Calculations on a carbon–vacancy defect pair (CN–VN) in wurtzite AlN (q = +2, point group Cs) with RPBE at r²SCAN's lattice yield a mean separation of the defect's carbon atom from 2 neighbouring aluminum atoms of 1.879 Å.